With MS-PBEl, we obtain for YSeO3F [P21/m] (-0.75% uniaxial strain along [100]) a calculated direct band gap of 4.578 eV.
With PBEsol, we obtain for Mg3CdO4 [#65] a Debye temperature (elastic) of 646.1 K.
Calculations on NiAu [#129] (external pressure of 8 GPa) with PET-OMat-S (machine-learned potential) yield a V/N of 13.7 Å³ per atom.
With r2SCAN, we obtain for Mg3Zr2 [#166] (ε_biax = +3% in the (0001) plane) a V/N of 24.5 Å³ per atom.
With PBEsol, we obtain for BaRh2GeP [I4mm] a c33 of 95.14 GPa, a c44 of 39.41 GPa, a direction-averaged Drude plasma frequency of 3.629 eV, an intraband plasma frequency ωp (E ∥ ab) of 3.898 eV, a c-axis unscreened plasma energy of 3.022 eV and a product of resistivity and electron mean free path, averaged over directions of 18.90 10⁻¹⁶ Ω m².
With r2SCAN+SOC, we obtain for ScRh2PtB [#123] a density of states within about 0.4 eV of the Fermi energy of 0.141 states/eV per atom.
With PBEsol, we obtain for CsMgBeBr5 [#1] a static dielectric constant κ of 6.6.
Calculations on Ba3GaO [Pm-3m] with PBEsol yield a density of states within about 0.4 eV of the Fermi energy of 0.807 states/eV per atom and a maximum zone-centre phonon frequency ω_max of the modelled cell of 289.2 1/cm.